Computed values

crystal & space group & functional & calculated excess of the least direct gap over the band gap in TASK [eV] \\
\hline
pyrochlore Cd2Ta2O7 & - & TASK & 0.32 \\
Si2Se3 & Pnma & TASK & 0.07 \\
AuAlSiO4 & R3c & TASK & 0.00 \\
InSiS3 & P-31m & TASK & 0.42 \\
RbSnP & P63mc & TASK & 0.05 \\
Mg2InTaO6 & R3 & TASK & 0.09 \\
CuMg2GaSe4 & I-42m & TASK & 0.00 \\
Zr3WN6 & Cmc21 & TASK & 0.29 \\
Rb4SnO4 & P-1 & TASK & 0.06 \\
Na2ZnGeO4 & P2/m & TASK & 0.11 \\
HgIn2S4 & Fd-3m & TASK & 0.24 \\
Li2In2SiS6 & Cc & TASK & 0.00 \\
half-Heusler VCoGe & - & TASK & 0.78 \\
K5Na3Ta5Nb3O24 & P1 & TASK & 0.00 \\
Cu2InGaS4 & I-4 & TASK & 0.00 \\
CsCuMgS2 & Cmme & TASK & 0.00 \\
ilmenite-type ZnSnO3 & R-3 & TASK & 0.06 \\
TiSn2O4 & P42/mbc & TASK & 0.05 \\
Ca3Al3N5 & P-1 & TASK & 0.01 \\
Li2TiN2 & P-3m1 & TASK & 0.56 \\
Li2GeO3 & Cmc21 & TASK & 0.13 \\
Cd2SnSiAs4 & I-4 & TASK & 0.00 \\
CaZnSn2As4 & I-4 & TASK & 0.00 \\
AgHg2InS4 & Pmn21 & TASK & 0.00 \\
GeSe2 & P-3m1 & TASK & 0.71 \\
CaMg2Sb2 & P-3m1 & TASK & 1.14 \\
TiNb2O6 & Pmn21 & TASK & 0.00 \\
In2Ge2O7 & Fd-3m & TASK & 0.04 \\
Mg2InAsN4 & Pmn21 & TASK & 0.02 \\
Ag2B2Te3Se & C2 & TASK & 0.00 \\
CuIn3P2Se2 & P-4m2 & TASK & 0.00 \\
K4SnSe4 & Pnma & TASK & 0.00 \\